Formula & Space group & System & Functional & Substitution energy [eV] \\
\hline
monoclinic ZnN2F2 & C2/m & Ga_Zn center, 1-in-7 replacement & PET-OMAD-S+D3(BJ) (machine-learned potential) & -0.43 \\
L12 TiPd3 & - & Co_Pd center, 1-in-24 replacement & SevenNet-l3i5 (machine-learned potential) & 0.75 \\